Computed values

When Si: silicon with 1 O and 2 H added, and 1 Si removed, structure 8c3765 is calculated with r2SCAN, the energy from the start is -0.67 eV.